Computed values

amorphous InGaZnO4 of low density (5.53 g/cm³), In atom (with a share of the trapped electrons; neighbours O at 2.17, 2.23, 2.29 and 2.30 Å; nearest metal Zn at 3.01 Å; 4.04 Å from the defect) at interstitial H (charge -1; as a hydroxyl; nearest metals Ga at 2.3 Å, Zn at 2.4 Å, Zn at 2.7 Å, Ga at 2.8 Å and In at 2.9 Å) | r2SCAN ΔSCF (remark: not checked against measurements; a learned potential made the glass; metals trap two of the electrons, and in HSE06 such forms are almost never as stable as charge +1; without the cell's charged background, about 0.2 eV higher per unit of positive charge) | EB(In 3d) − ⟨EB(In 3d, defect-free film)⟩ -0.21 eV
O_i in a-Ga-Zn-O (Ga:Zn = 5:1), at a site where it rests at charge 0 as a peroxide ion, with O bonded to Zn at 2.05 Å, Ga at 2.11 Å, Ga at 2.34 Å, and O bonded to Ga at 1.83 Å, Fermi level at the conduction band minimum, against ½O2 | HSE06 (relaxed in HSE06) (remark: a learned potential made the glass; not checked against measurements, and a related check on crystals missed; one site in one model) | energy required to form the defect in charge state 0 1.13 eV | energy required to form the defect in charge state -1 -0.24 eV | energy required to form the defect in charge state -2 -2.14 eV
intermediate complex in the ligand exchange MoOF4 + AlI3 → MoOF3I + AlFI2 in the gas phase, singlet, with both the old and the new bonds, off the path | PBE0-D3(BJ)//ωB97X-D3(BJ) (remark: not checked against measurements) | enthalpy at 298 K with respect to the infinitely separated reactants -78.5 kJ/mol
bare Ru(0001), reaction Ru(dmbd)(CO)3 → C9H9O3Ru* + H* (by C-H scission; Ru(dmbd)(CO)3 = tricarbonyl(2,3-dimethylbutadiene)ruthenium) at a full inhibitor layer of 3-hexyne (bound by hexyne → C6H9* + ½ H2; 3.2 per nm²), 1.57 nm² cell | r2SCAN+rVV10 (remark: the inhibitors move aside, over an unknown barrier) | transition-state C–H distance (reacting atoms) 1.93 angstrom | transition-state H–Ru distance (reacting atoms) 1.87 angstrom | transition-state C–Ru distance (reacting atoms) 3.66 angstrom
bare TiN(100), reaction Hf(NMe2)4 → C8H23HfN4* + H* (by C-H scission, on the surface's metal atoms; Hf(NMe2)4 = tetrakis(dimethylamido)hafnium) at a full inhibitor layer of acetic acid (bound by AcOH → C2H3O2* + ½ H2; 5.6 per nm²), 1.78 nm² cell | r2SCAN+rVV10 (remark: not checked against measurements; from a constrained structure, not a true saddle; its electronic state is in doubt) | energy barrier with respect to the adsorbed state 3.13 eV
bare C54-TiSi2(001), surface Ti atom (bonded to 8 Si, and to Cl of the adsorbate; 0.1 Å above the adsorbate-free surface's top heavy atom) beside intact adsorbed HfCl4, coverage 0.64 per nm² | r2SCAN ΔSCF on r2SCAN+rVV10 geometries (remark: its lab check passed, but had no case like this; the thin slab distorts; the surface is metastable, as it has a lower form; partly dissociated, with a bond stretched by over 18%) | Ti 2p3/2 binding energy shift relative to the substrate peak 0.76 eV | initial-state contribution to the substrate-referenced titanium 2p3/2 binding-energy shift 1.20 eV | Ti 2p3/2 XPS shift due to final-state effects, measured from the substrate's own peak -0.44 eV
monoclinic HfO2, selenium-on-oxygen substitution, in its lowest form at each charge | DFT-r2SCAN (remark: not checked against measurements) | relaxation volume for q = +2, EF at the VBM 9.3 Å3 | relaxation volume of the defect with charge +2, electron chemical potential at the CBM 11.0 Å3 | gradient of formation energy against tensile biaxial strain, (001) plane, charge +2, p-type limit (EF at VBM) -254 meV/% | strain derivative of the defect formation energy under uniaxial tension along [100], charge state +2, Fermi level at the VBM -37 meV/%
gaseous LuI2, name: lutetium diiodide | r2SCAN-D4//ωB97X-D3(BJ) (remark: not checked against measurements; probably a little low, as the bonds to iodine come out too short) | EA (vertical) 1.46 eV | anion vertical detachment energy 1.70 eV
decomposition of adsorbed CHCCHCHCHC to adsorbed CCHCHCHC and adsorbed CH on the Ir(111) surface | rev-vdW-DF2 | d(C–C) at the saddle point for the bond being cleaved 1.83 angstrom | transition-state imaginary-mode wavenumber with immobile slab atoms, sign dropped 511 cm-1 | net Bader charge of the adsorbate at the transition state -0.73 e | change in forward activation energy on including zero-point energy -0.09 eV
Si(001)-(2×1) with SB steps having rebonded edges and H passivation away from the reaction site, reaction GeH4(g) → GeH3* + H* (dissociative adsorption; GeH3 goes to the Ge atom and H to the Si atom) at two neighbouring rebonded atoms at a step's foot (bare Si and bare Ge), 4.73 nm² cell | transition-state theory on HSE06-D3(BJ)//r2SCAN+rVV10 (remark: r2SCAN+rVV10 missed its lab check on barriers) | log10 of the rate constant in s⁻¹ from the adsorbed state at 1000 °C 11.5
amorphous SiO2 with 4.1 OH/nm², (benzene)(1,3-cyclohexadiene)ruthenium adsorbed on a full inhibitor layer of bis(dimethylamino)dimethylsilane (bound by SiMe2(NMe2)2 + H* → SiC4H12N* + C2H7N; 2.1 per nm²), 1.45 nm² cell | transition-state theory on HSE06-D3(BJ)//r2SCAN+rVV10 (remark: not checked against measurements; one patch of a glass that a learned potential made; the slab has a lower form; with estimated vibrations) | activation energy for molecular desorption from the Arrhenius equation at 250 °C 0.68 eV | log10 of the molecular desorption rate constant in s⁻¹ at 150 °C 9.8 | log10 of the molecular desorption rate constant in s⁻¹ at 250 °C 11.4 | log10 of the molecular desorption rate constant in s⁻¹ at 350 °C 12.4
SiH3OCH(CH2N(CH3)2)(CH3)* dissociation to SiH3* + dmap* over NiSi(111) (Ni/Si termination), dmap: 1-dimethylamino-2-propoxide | RPBE//rev-vdW-DF2 (remark: not checked against measurements) | energy of reaction with all species adsorbed separately -1.23 eV
amorphous In-Ga-Zn-O (In:Ga:Zn = 1:3:2), O atom (neighbours Ga at 1.85 Å (which has 4 O), Ga at 1.86 Å (3 O), In at 2.15 Å (5 O); 3.1 Å from the defect) at an O vacancy holding one H (charge 0; as H on metal; the missing O was bonded to 3 Ga; nearest metals Ga at 1.7 Å, Ga at 2.0 Å, Ga at 2.1 Å, Ga at 3.4 Å and Ga at 3.6 Å) | LAK on r2SCAN geometries (remark: a learned potential made the glass; this form is never the stable one in HSE06) | atomic s spin population ρs in the PAW sphere 0.008 electrons | p-orbital spin population in the atom's PAW sphere 0.112 electrons
electron-induced cleavage of a free GeH2(CF3) molecule into neutral GeH2, the CF3⁺ fragment ion and 2 outgoing electrons | PBE0-D3(BJ)//ωB97X-D3(BJ) (remark: not checked against measurements) | 0 K thermochemical threshold energy 11.15 eV
molybdenum (110) surface, bare before adsorption, with 10.7 × 10¹⁴ H atoms/cm² adsorbed, removal of one surface atom as Mo(g), 0.84 nm² cell | RPBE//r2SCAN+rVV10 (remark: not checked against measurements; an upper bound) | ΔE_removal at the most favorable site found, with any ligands drawn from the surface 6.99 eV
isolated neutral Ne–Tc diatomic system, lowest electronic state found, relative to the separate atoms | scalar-relativistic r2SCAN (remark: not checked against measurements) | E_int at R = 0.2 Å 8127.2 eV | E_int at R = 0.25 Å 5041.1 eV | E_int at R = 0.3 Å 3281.6 eV | E_int at R = 0.35 Å 2241.0 eV | E_int at R = 0.4 Å 1596.5 eV | E_int at R = 0.45 Å 1171.5 eV
NiCl2 adsorbed on NiAl(110) exposing both Al and Ni atoms | rev-vdW-DF2 | nearest-neighbour distance from adsorbate Ni to surface Ni 2.49 angstrom | shortest Ni–Al bond length between adsorbate and surface 2.65 angstrom | shortest Cl–Al bond length between adsorbate and surface 2.34 angstrom | Ni–Cl bond distance in the adsorbate 2.15 angstrom
HfF4(100) slab, top Hf atom (originally bonded to 6 F) carrying 3 CF3COO (the surface has 3 F fewer), 1.52 nm² cell | r2SCAN+rVV10 | net Bader charge on the Hf atom 2.93 e | total net charge on the ligands (Bader) -2.07 e | displacement of the Hf atom away from the surface 0.01 angstrom | shortest surface bond of the Hf atom 2.06 angstrom | number of surface bonds retained by the Hf atom 5
two paired substitutional Sc on Al sites at the 180° domain boundary on the (10-10) plane in wurtzite AlN, the zigzag inversion boundary IDB*, charge 0, defect at (0.333, 0.667, 0) and (-0.333, 0.333, -0.5) of the non-polar parent's cell, one defect per 93 Å² of wall, wall moving held flat | HSE06 on r2SCAN+rVV10 geometries (remark: not checked against measurements) | overall activation energy for the domain wall to cross the defect, easier direction 3.229 eV | highest overall energy barrier for domain-wall motion past the defect in the harder direction 3.268 eV | ΔE‡ for motion of the undefected domain wall, same area of wall 3.071 eV
O vacancy with added 2 F near the interface of Al2O3 on GaN(0001), 0.8 Å into the amorphous Al2O3 from interface 1, the Ga face, (0001), of GaN against Al2O3 | DFT-r2SCAN (remark: one site in one model; not checked against measurements) | binding energy of 2 F relative to free atoms (positive = bound), in charge state 0 before and after 10.95 eV | binding energy (positive if bound) relative to 2 free F atoms (Fermi level at the CBM of GaN) 10.95 eV
the reaction Al(N(CH3)2)F2* → Al(N(CH3)2)F* + F* on Al-terminated γ-TiAl(110) | optB88-vdW//rev-vdW-DF2 (remark: the same calculation in rev-vdW-DF2 missed its lab check) | Ea from the adsorbed reactant 0.67 eV | transition-state energy relative to the gas-phase reactant -1.88 eV
amorphous Al2O3 with 7.2 OH per nm², C atom (bonded to 3 H and B; C-B 1.61 Å) of intact adsorbed BMe3, coverage 0.90 per nm² | PBEsol ΔSCF on r2SCAN+rVV10 geometries (remark: not checked against measurements; one small patch, and a learned potential made the glass; the surface is metastable, as it has a lower form) | core-level C 1s binding-energy shift (relative to C bonded to 3 H and B in gaseous BMe3) -1.79 eV
the gas-phase dissociative ionization e⁻ + CuCl2 → CuCl + Cl⁺ + 2 e⁻ | PBE0-D3(BJ)//ωB97X-D3(BJ) (remark: not checked against measurements; the double hybrid and the other functionals disagree) | 0 K thermochemical threshold energy 15.73 eV
HfSiO4 (I4_1/amd), hydrogen-on-oxygen substitution | DFT-r2SCAN (remark: this charge state isn't settled) | QTAIM charge of the H atom with the defect in the -2 charge state -0.58 e | QTAIM charge of the H atom with the defect in the -3 charge state -0.62 e
bare Rh(111), C atom (in C4O4W; bonded to O and W, and to 3 Rh of the surface) of reacted W(CO)6 (split into C4O4W (on Rh) and 2 × CO (on Rh)), coverage 1.01 per nm² | r2SCAN on r2SCAN+rVV10 geometries (remark: other products may be lower) | Bader charge on C in the ground state 0.53 e | Bader charge on C in the core-hole state, including the charge of the hole -0.15 e | increase in the adsorbate's Bader electron population with the core hole (an overestimate of the charge transfer) 1.07
transition state for the gas-phase protolysis reaction Ga(CH3)3 + CH3OH → Ga(CH3O)(CH3)2 + CH4, singlet path | ωB97X-D3(BJ) | distance between the Ga and C atoms of the bond being broken 2.22 angstrom | bond order (Mayer) of the Ga–C bond undergoing cleavage 0.56 | distance between the H and O atoms of the bond being broken 1.22 angstrom | bond order (Mayer) of the H–O bond undergoing cleavage 0.45 | length of the forming Ga–O bond 2.00 angstrom | Mayer bond order of the incipient Ga···O bond 0.50
a single Ru adatom on monolayer h-BN | DFT-PBEsol (remark: the same calculation in r2SCAN+rVV10 missed its lab check on metal adatoms) | Ead, free-atom reference (negative for exothermic adsorption) -1.618 eV
dissociative ionization of gas-phase RhF3 by electron impact to give RhF2⁺ + F + 2e⁻ | PBE0-D3(BJ)//ωB97X-D3(BJ) (remark: not checked against measurements) | 0 K thermochemical threshold energy 13.21 eV
HBr/Si(100) at a coverage of 3.4 HBr per nm², starting from the clean p(2×2) buckled-dimer surface, removal of one surface atom as SiBr(g), 1.18 nm² cell | r2SCAN+rVV10 (remark: not checked against measurements; an upper bound) | ΔE_removal at the most favorable site found, with any ligands drawn from the surface 6.36 eV
gaseous GaClI, name: chloroiodogallium | binary-encounter-Bethe (BEB) theory on Hartree-Fock orbitals with an ωB97M-V threshold (remark: not checked against measurements) | total electron ionization cross section at 10 eV 0.153 Å² | total electron ionization cross section at 12 eV 0.878 Å² | total electron ionization cross section at 15 eV 2.77 Å² | total electron ionization cross section at 20 eV 5.67 Å² | total electron ionization cross section at 30 eV 8.91 Å² | total electron ionization cross section at 50 eV 11.0 Å²
WO3 (P2_1/c), gadolinium-on-tungsten substitution | DFT-HSE06 (remark: the host's gap is unsure; 4f levels left out) | E(-/3-) - E_VBM 1.63 eV | E_CBM - E(-/3-) 1.48 eV
first transition state for Si-O bond cleavage by H3PO4 with H3O⁺ in the SiO2 cluster model Si(OSiH3)3-OH in water, 3 further explicit waters, etchant at 1 mol/L, its parts already together, associative path; at this point: Si-O forms and H transfer | B3LYP-D4/C-PCM | Si–O distance to the leaving group 1.761 angstrom | unsigned wavenumber of the imaginary mode 404 cm-1 | length of the forming Si–O bond 2.040 angstrom | angle θ between the incipient bond and the bond to the leaving group (LG) 176 degrees